## UNiCuSi2 (space group I-4m2)
r2SCAN meta-GGA results
elongation of the crystal's equilibrium form: 1
flatness of the equilibrium crystal habit: 1.17
Wulff area ratio A_{hkl}/A_total for the dominant form: 43 %
weighted surface energy of the Wulff shape: 1.677 J/m^2
E_form (5 nm NP): -0.342 eV atom⁻¹
degree of sphericity of the equilibrium crystal habit: 0.94

## Eu2GaSi (space group Amm2)
r2SCAN+rVV10 results
elongation of the crystal's equilibrium form: 1.03
flatness of the equilibrium crystal habit: 1.4
Wulff area ratio A_{hkl}/A_total for the dominant form: 44 %
weighted surface energy of the Wulff shape: 0.878 J/m^2
E_form (5 nm NP): -0.439 eV atom⁻¹
degree of sphericity of the equilibrium crystal habit: 0.88